Calculated properties

anatase titania, Ti-site Co, net spin 3 μB at charge 0 and 4 μB at charge -1, in a metastable form at charge 0
functional: HSE06 hybrid DFT
remark: the same atoms are lower as another defect; a lower electronic state was found; the host also self-traps holes; such energies were too low in their lab check
vertical photoionisation energy for hole release from charge state 0: 2.02 eV

monoclinic hafnia, Hf-site Si neighboring Hf-site Si, net spin 1 μB at charge +1 and 0 μB at charge 0
functional: DD-r²SCAN
remark: the host also self-traps holes; such values missed their lab check
vertical photoionisation energy for hole release from charge state +1: 3.24 eV